the reaction CH3C(CH2)NCCHN* → CH3C(CH)NCCHN* + H* on Co/Si-terminated CoSi2(110) by optB88-vdW//rev-vdW-DF2 (remark: the same calculation in rev-vdW-DF2 missed its lab check) => barrier height from the adsorbed reactant to the transition state 0.36 eV
the reaction CHC(C)CC* → CCCC* + CH* on Al/Ru-terminated RuAl(110) by r2SCAN+rVV10//rev-vdW-DF2 (remark: the same calculation in rev-vdW-DF2 missed its lab check; the slab's lower magnetic state isn't used) => barrier height from the adsorbed reactant to the transition state 0.36 eV
reaction MoCp2Cl2* → MoCp2Cl* + Cl* on Mo(110) precovered with 1.7 (Cp) per nm², periodic surface cell of 1.75 square nanometres by rev-vdW-DF2 (remark: this method missed its lab check on clean surfaces' barriers; an adsorbed state may be short-lived; the path may rise further; only an estimate, as no saddle converged; further bonds break past the saddle) => barrier height from the adsorbed reactant to the transition state 0.40 eV
the reaction Ir(hfac)(CO)* → Ir(hfac)* + CO* on Ir(100), hfac: hexafluoroacetylacetonate by r2SCAN+rVV10//rev-vdW-DF2 (remark: the same calculation in rev-vdW-DF2 missed its lab check; a bond is so stretched that an adsorbate may be little more than its pieces; the barrier may be far too high, as the path may not begin at the reactant's lowest pose) => barrier height from the adsorbed reactant to the transition state 0.46 eV
reaction Ru(cymene)(chd)* → Ru(cymene)* + chd* on Ru(0001) precovered with 10.1 H per nm², 1.59 nm² cell, chd: 1,3-cyclohexadiene, cymene: p-cymene by RPBE//rev-vdW-DF2 (remark: the layer rearranges into a higher form than its reference, and a lower one may exist; the search may have missed a lower arrangement of the layer; the path may rise further; only an estimate, as no saddle converged; the reactant is unbound in this method, so this means little) => barrier height from the adsorbed reactant to the transition state 1.08 eV
dissociation of adsorbed HF into adsorbed F and H on the Al-terminated (110) surface of D0₂₃-type ZrAl3 by rev-vdW-DF2 (remark: this method missed its lab check) => barrier height from the adsorbed reactant to the transition state 0.08 eV, ETS − E(gas-phase reactant) -0.21 eV
CH2CHC(ads) → CHCHC(ads) + H(ads) on Al/Cu-terminated η2-CuAl(001) in the b < c < a axis setting by rev-vdW-DF2 (remark: this method missed its lab check) => barrier height from the adsorbed reactant to the transition state 1.43 eV
the reaction Mo((CH3)3CN)2(N(CH3)2)2* → Mo(CH3C(CH2)(CH3)N)((CH3)3CN)(N(CH3)2)2* + H* on Si-terminated tetragonal MoSi2(112) precovered with 4.8 CH3 per nm², 1.65 nm² cell by RPBE//rev-vdW-DF2 (remark: the surface itself rearranges; the layer rearranges into a higher form than its reference, and a lower one may exist; the reactant is unbound in this method, so this means little) => barrier height from the adsorbed reactant to the transition state 6.56 eV
Rh(acac)(CO)2(ads) → Rh(CH3C(O)CHC(CH2)O)(CO)2(ads) + H(ads) on Rh(211) at a preadsorbed NH coverage of 7.9 nm⁻², 1.78 nm² cell, acac: acetylacetonate by optB88-vdW//rev-vdW-DF2 (remark: the same calculation in rev-vdW-DF2 missed its lab check on clean surfaces' barriers) => barrier height from the adsorbed reactant to the transition state 1.71 eV, ETS − E(gas-phase reactant) -0.34 eV
the reaction SiBrI* → SiI* + Br* on Si-terminated HfSi(210) (axes b < c < a) by r2SCAN+rVV10//rev-vdW-DF2 (remark: the same calculation in rev-vdW-DF2 missed its lab check) => barrier height from the adsorbed reactant to the transition state 0.15 eV
reaction Ti(CH3CH(CH2)CH3)CpCl2* → Ti(CH3C(CH2)CH3)CpCl2* + H* on Al-terminated γ-TiAl(110) by optB88-vdW//rev-vdW-DF2 (remark: the same calculation in rev-vdW-DF2 missed its lab check; the barrier may be far too high, as the path may not begin at the reactant's lowest pose; further bonds break past the saddle) => barrier height from the adsorbed reactant to the transition state 0.68 eV
the reaction SiHC(CH3)(NCH3)2* → SiC(CH3)(NCH3)2* + H* on Co(0001) by r2SCAN+rVV10//rev-vdW-DF2 (remark: the same calculation in rev-vdW-DF2 missed its lab check; its magnetic state may differ from rev-vdW-DF2's) => barrier height from the adsorbed reactant to the transition state 0.11 eV
the reaction SiH2Cl2* → SiH2Cl* + Cl* on Si-terminated NiSi2(111) precovered with 15.6 Si per nm², 1.15 nm² cell by r2SCAN+rVV10//rev-vdW-DF2 (remark: the same calculation in rev-vdW-DF2 missed its lab check on clean surfaces' barriers) => barrier height from the adsorbed reactant to the transition state 0.64 eV, ETS − E(gas-phase reactant) 0.32 eV, ΔETS relative to the clean surface (gas-phase reference for both) 0.01 eV
the reaction SiH2Cl2* → SiH2Cl* + Cl* on Si-terminated IrSi(011) (axes b < a < c) precovered with 8.9 Cl per nm², 1.57 nm² cell by rev-vdW-DF2 (remark: this method missed its lab check on clean surfaces' barriers; the layer rearranges into a higher form than its reference, and a lower one may exist) => barrier height from the adsorbed reactant to the transition state 0.75 eV, reverse Ea relative to isolated adsorbed products 0.81 eV, ETS − E(gas-phase reactant) 0.43 eV
the reaction SiH3N(CH3)2* → SiH2N(CH3)2* + H* on Si-terminated PtSi(011) (axes b < a < c) precovered with 3.8 PF3 per nm², 1.58 nm² cell by optB88-vdW//rev-vdW-DF2 (remark: the same calculation in rev-vdW-DF2 missed its lab check on clean surfaces' barriers; the layer rearranges into a lower form than its reference; counts from the reactant's rearranged layer) => barrier height from the adsorbed reactant to the transition state 0.96 eV
SiCl2N(CH3)2* dissociation to SiClN(CH3)2* and Cl* on NiSi(010) with mixed Ni/Si termination (indexed with b < a < c) by RPBE//rev-vdW-DF2 (remark: the barrier may be too low, as DFT didn't follow the whole path) => barrier height from the adsorbed reactant to the transition state 0.40 eV
the reaction Al(C2H5)3* → Al(C2H5)2* + C2H5* on Al-terminated Al3Ti(110) precovered with 5.0 C2H5 per nm², 1.4 nm² cell by optB88-vdW//rev-vdW-DF2 (remark: the same calculation in rev-vdW-DF2 missed its lab check on clean surfaces' barriers; it may split as it lands; the layer rearranges into a higher form than its reference, and a lower one may exist; further bonds break past the saddle) => barrier height from the adsorbed reactant to the transition state 1.49 eV
reaction Hf(HN(CH3)2)(N(CH3)2)2(NH2)(Cp)* → Hf(N(CH3)2)2(NH2)(Cp)* + HN(CH3)2* on Hf/N-terminated HfN(100) by optB88-vdW//rev-vdW-DF2 (remark: the same calculation in rev-vdW-DF2 missed its lab check; only an estimate, as no saddle converged) => barrier height from the adsorbed reactant to the transition state 0.28 eV
reaction SiH3N(CH3)2* → N(CH3)2* + SiH3* on Si-terminated tetragonal WSi2(112) precovered with 14.5 F per nm², periodic surface cell of 1.24 square nanometres by r2SCAN+rVV10//rev-vdW-DF2 (remark: the same calculation in rev-vdW-DF2 missed its lab check on clean surfaces' barriers; the surface itself rearranges; the layer rearranges into a higher form than its reference, and a lower one may exist; the layer has a lower arrangement that the search missed; the barrier may be too high, as the path starts above the reactants' lowest state; may include a further rebuilding of the surface) => barrier height from the adsorbed reactant to the transition state 2.66 eV
reaction Al(N(CH3)2)3* → Al(N(CH3)2)2* + N(CH3)2* on Al/Sc-terminated Al3Sc(111) precovered with 3.4 N(CH3)2 per nm², periodic surface cell of 2.03 square nanometres by RPBE//rev-vdW-DF2 (remark: the layer rearranges into a higher form than its reference, and a lower one may exist; the reactant is unbound in this method, so this means little) => barrier height from the adsorbed reactant to the transition state 2.40 eV
H atom transfer from adsorbed AlH3Cl to the Al-terminated NiAl(100) surface, leaving AlH2Cl* by rev-vdW-DF2 (remark: this method missed its lab check) => barrier height from the adsorbed reactant to the transition state 0.29 eV
elementary step SiHCl3* → SiCl3* + H* on the Co/Si-terminated CoSi(100) surface precovered by 3.2 Me-amd nm⁻², 1.56 nm² cell, Me-amd: N,N'-dimethylacetamidinate by r2SCAN+rVV10//rev-vdW-DF2 (remark: the same calculation in rev-vdW-DF2 missed its lab check on clean surfaces' barriers; the layer has a lower arrangement that the search missed; a lower path may have been missed; the saddle is mainly another motion than the bond's breaking; the slab's lower magnetic state isn't used) => barrier height from the adsorbed reactant to the transition state 0.50 eV, ETS − E(gas-phase reactant) -0.09 eV
formation of Al(CH3CH(CH2)CH3)2* and Cl* from Al(CH3CH(CH2)CH3)2Cl* on the Ni2Al3(10-11) slab terminated by Al atoms by rev-vdW-DF2 (remark: this method missed its lab check) => barrier height from the adsorbed reactant to the transition state 0.27 eV, ETS − E(gas-phase reactant) -1.71 eV
the reaction NiCp(NO)* → Ni(cyclo[CCHCHCHCH])(NO)* + H* on Ni-terminated δ-Ni2Si(100) (axes b < a < c) precovered with 2.9 N(CH3)2 per nm², 1.05 nm² cell by r2SCAN+rVV10//rev-vdW-DF2 (remark: the same calculation in rev-vdW-DF2 missed its lab check on clean surfaces' barriers; the layer rearranges into a higher form than its reference, and a lower one may exist; an adsorbate's ring lies on the surface, and has nearly left its metal; the surface itself rearranges) => barrier height from the adsorbed reactant to the transition state 1.08 eV